Task: estimate the DFT (PBE) result for the (100) surface of tetragonal HfTiO₄ (hafnium titanate) [P4̄2₁m] (7.0 Å thick film) (remark: doubtful: it includes the strain energy of another functional's geometry).
Answer: surface energy σ 1.0 J/m²

Task: estimate the DFT (PBEsol) result for SiO2 [P1].
Answer: cell length a 4.938 Å, b-axis lattice constant 7.110 Å and lattice parameter c 7.120 Å